1. reaction Ni(CH2CHCH2)Cp(g) + 88/5 O3(g) → Ni(s) + 8 CO2(g) + 17/5 H2(g) + 88/5 O2(g) + 8/5 H2O(g): RPBE//rev-vdW-DF2 (remark: this method missed its lab check, putting depositions too far uphill) electronic reaction energy -62.08 eV, reaction free energy with each gas at 1 bar (200 °C) -70.12 eV, reaction free energy with each gas at 1 bar (300 °C) -71.75 eV, reaction free energy with each gas at 1 bar (400 °C) -73.35 eV
2. perovskite SrZrO3 with 1 Zr for Sr and 1 Sr vacancy in 8 formula units, lowest arrangement found, stress-free, space group Pmm2, pseudocubic axes a ≤ b ≤ c: PBEsol on r2SCAN+rVV10 geometries (remark: not checked against measurements) mean Born effective charge of Sr along a 2.37 e, mean Born effective charge of Sr along b 2.52 e, mean Born effective charge of Sr along c 2.66 e, mean Born effective charge of Zr along a 5.98 e, mean Born effective charge of Zr along b 5.57 e, mean Born effective charge of Zr along c 5.44 e